Simulation summary

Formula; Case; Method; Remark; Phonon thermal conductivity at 300 K including only the defect's force-constant perturbation and not its mass [W m-1 K-1]
4H-silicon carbide; Al in an interstitial position (Al_i), 4H phase, 1 × 10^20 cm^-3 of defects with charge +3, ignoring scattering by free carriers, mean over crystal directions; PBEsol (partly with r2SCAN force constants) + T-matrix and Boltzmann transport; "the same calculation in r2SCAN missed its lab check on dopants that give free carriers; the defect's scattering is probably a little low"; 287